Calculations on C on O's site next to N on O's site in alpha-Al2O3 (space group R-3c) (charge +2, spin 1/2, about C1 symmetry, nucleus: Al with 5 O at 1.82 to 2.01 Å and 1 N at 2.25 Å, 3.17 Å from the atom with the most spin) with DD-PBE0 on HSE06 geometries yield a ²⁷Al quadrupolar coupling constant of 4.45 MHz and a N↑ − N↓ in the atom's Voronoi cell of 0.015 electrons.
Calculations on a N-site vacancy in wurtzite AlN (space group P63mc) (charge -2, spin 1/2, about Cs symmetry, nucleus: Al with 3 N at 1.95 to 1.96 Å, 2.69 Å from the atom with the most spin, mean of 2 alike) with PBEsol on HSE06 geometries (remark: the sign means little, as η is near 1) yield a ²⁷Al quadrupolar coupling constant of -5.84 MHz.
With r2SCAN on HSE06 geometries, we obtain for an Al atom occupying a Si lattice site adjacent to H in an interstitial position in α-quartz SiO2 (charge -1, spin 1/2, about C1 symmetry, nucleus: Al with 4 O at 1.72 to 1.73 Å, part of the defect, 2.44 Å from the atom with the most spin) (remark: this charge is never the stable one) a ²⁷Al quadrupolar coupling constant of 2.25 MHz and a N↑ − N↓ in the atom's Voronoi cell of -0.001 electrons.